{"compound": "Fe2 Ni3 Pd1", "space_group": "P4/mmm, #123", "method": "EAM (force field)", "remark": "doubtful: it relaxed to a cell whose proportions differ from the given one's by over 8%", "compression modulus [GPa]": 139}
{"compound": "InGa2NAs2", "space_group": "Cm", "method": "r2SCAN meta-GGA", "compression modulus [GPa]": 85}
{"compound": "Nb2 Ta1 Ti1", "space_group": "F4̄3m, #216", "method": "r2SCAN meta-GGA", "compression modulus [GPa]": 166}
{"compound": "Ga5 Sr1", "space_group": "P6/mmm, #191", "method": "DFT (PBEsol)", "compression modulus [GPa]": 49}